transition-state theory on r2SCAN+rVV10 run on W(110) (clean surface), tetrakis(dimethylamido)hafnium adsorbed on a full inhibitor layer of 1,2-ethanedithiol (bound by ethanedithiol → C2H4* + 2 S* + H2; 2.0 per nm²), supercell area 1.48 nm², p_gas = 10 Pa (remark: not checked against measurements; the inhibitors move aside, over an unknown barrier; with estimated vibrations) finished: log10 of the equilibrium fractional coverage by the intact molecule, ignoring reactions (250 °C) = -8.3
DFT-PBEsol run on diffusion of the Al vacancy in bulk IrAl (remark: the same calculation in r2SCAN missed its lab check) finished: migration barrier = 2.45 eV
r2SCAN on HSE06 geometries run on ordered Hf0.5Zr0.5O2 (Pc, #7), F_O–H_i, polar orthorhombic phase, Hf and Zr in alternate (001) planes, charge -1, spin 1/2, on the O site with 1 Hf and 2 Zr at a mean 2.11 Å, about C1 symmetry, nucleus: O with 2 Hf at 2.04 to 2.08 Å, 1 Zr at 2.17 Å and 1 H at 2.32 Å, 3.38 Å from the atom with the most spin (remark: this charge is never the stable one) finished: quadrupole coupling eQVzz/h of ¹⁷O = 1.81 MHz, net spin on the atom (in its Voronoi cell) = 0.049 electrons
harmonic transition-state theory on r2SCAN+rVV10//rev-vdW-DF2 run on reaction Ni(tmeda)* → Ni* + tmeda* on Al/Ni-terminated NiAl(110), tmeda: tetramethylethylenediamine (remark: the same calculation in rev-vdW-DF2 missed its lab check on barriers; DFT didn't follow the whole path) finished: log10 of the forward rate constant in s⁻¹ (200 °C) = 1.4, log10 of the forward rate constant in s⁻¹ (300 °C) = 3.4, log10 of the forward rate constant in s⁻¹ (400 °C) = 4.8, log10 of the backward rate constant in s⁻¹ (300 °C, per site at unit coverages) = 10.4
DFT-r2SCAN run on extra Zn atom in porous OSG (SiCOH) with CH3:Si = 2:3, for q = +2, averaged over cells with only the lowest-energy site of each counted (remark: this method missed its lab check; the glass is a bond-switching model) finished: distance from Zn to its nearest atom = 1.98 Å
DFT-r2SCAN run on Σ11 (77-1)/(-5-57)[1-10] asymmetric tilt grain boundary in diamond-cubic Si (remark: a lower structure may exist; may depend on the cell's size) finished: radius of the largest interstitial hole, to the nearest nucleus = 2.69 Å
ωB97M-V//r2SCAN+rVV10 run on a-SiO2 (4.1 OH/nm²), MoO2Br2 adsorbed on a full inhibitor layer of (dimethylamino)trimethylsilane (bound by SiMe3(NMe2) + H* → SiC3H9* + C2H7N; 2.8 per nm²), 1.45 nm² surface unit cell (remark: not checked against measurements; one patch of a glass that a learned potential made; the slab has a lower form) finished: molecular adsorption energy (negative if bound) = -0.51 eV
ωB97M-V//r2SCAN+rVV10 run on 4H-polytype SiC, (000-1) surface with bilayer steps, remaining dangling bonds terminated by H, reaction NH3(g) → NH2* + H* (dissociative adsorption; NH2 goes to the Si atom and H to the C atom) at an atom of a step's edge and a top atom bonded to it (bare Si and bare C), surface cell area 2.62 nm² (remark: not checked against measurements) finished: adsorption energy before reaction (negative if bound) = -1.49 eV, reaction energy (from the separated reactants to the product) = -3.43 eV
HSE06 on r2SCAN geometries run on amorphous indium gallium zinc oxide with an atomic ratio of In:Ga:Zn = 4:2:3, O atom (neighbours Zn at 2.00 Å (which has 4 O), In at 2.19 Å (5 O), In at 2.21 Å (4 O), In at 2.23 Å (6 O); 3.14 Å from the defect) at an O vacancy (charge +1; the missing O was bonded to 1 In and 2 Ga; nearest metals Ga at 1.8 Å, In at 1.9 Å, Ga at 2.9 Å, In at 3.0 Å and Zn at 3.3 Å) (remark: a learned potential made the glass; this form is never the stable one in HSE06) finished: net s spin on the atom (in its PAW sphere) = 0.005 electrons, net p spin on the atom (in its PAW sphere) = 0.051 electrons
transition-state theory on optB88-vdW//r2SCAN+rVV10 run on bare TiN(100), bis(cyclopentadienyl)ruthenium adsorbed on a full inhibitor layer of ethanol (bound by EtOH → C2H5O* + ½ H2; 6.7 per nm²), less one molecule per cell,, 1.78 nm² cell, gas at 10 Pa (remark: not checked against measurements; its electronic state is in doubt; with estimated vibrations) finished: log10 of the equilibrium fractional coverage by the intact molecule, ignoring reactions (250 °C) = -4.7
optB88-vdW//rev-vdW-DF2 run on reaction 1/2 [RhCl(CO)2]2(g) + 1/2 chd(g) → Rh(s) + 1/2 C6H6(g) + 2 CO(g) + HCl(g), chd: 1,3-cyclohexadiene (remark: this method missed its lab check, putting depositions too far uphill) finished: electronic reaction energy = 1.51 eV, reaction free energy with each gas at 1 bar (200 °C) = -0.32 eV, reaction free energy with each gas at 1 bar (300 °C) = -0.66 eV, reaction free energy with each gas at 1 bar (400 °C) = -0.99 eV
HSE06 (partly with r2SCAN force constants) + T-matrix and Boltzmann transport run on magnesium oxide, Sn_Mg defect, +2 charge state, 1 × 10²⁰ defects per cm³, at 300 K within the relaxation time approximation, excluding scattering by free carriers (remark: the same calculation in r2SCAN missed its lab check on dopants that give free carriers; the defect's scattering is probably a little low) finished: phonon frequency (below which 50% of the heat is carried) = 6.3 THz, phonon mean free path (below which 50% of the heat is carried) = 24 nm
DFT-r2SCAN run on Ga2Ir (Cmcm, #63), r2SCAN-relaxed structure, a < c < b finished: mean Fermi velocity = 8.81 ×10⁵ m/s
DFT-PBEsol run on cluster of 3 Ni atoms on the bare (0001) surface of α-Al2O3, lowest-energy geometry found, no chemical reaction with the support (remark: the same calculation in r2SCAN+rVV10 missed its lab check; the flat form isn't level) finished: binding energy per atom against isolated adatoms (positive if bound) = 1.31 eV, energy to detach one atom as an isolated adatom = 1.82 eV, energy per atom relative to the bulk metal = 2.17 eV, binding energy per atom against free atoms (positive if bound) = 3.29 eV
ωB97M-V//ωB97X-D3(BJ) run on gaseous SnH3(NEt2), name: (diethylamido)trihydridotin (remark: not checked against measurements) finished: vertical ionization energy = 7.86 eV, adiabatic ionization energy = 7.28 eV
rev-vdW-DF2 run on surface reaction CH3CNCH3* → CH3NCCH2* + H* on the Si-terminated MnP-type RhSi(011) surface (axes b < a < c) finished: C-H distance in the transition state (breaking bond) = 1.62 Å, magnitude of the transition state's imaginary frequency (rigid slab) = 1164 cm-1, net Bader charge on the adsorbate in the transition state = -0.95 e, zero-point correction to the forward barrier = -0.16 eV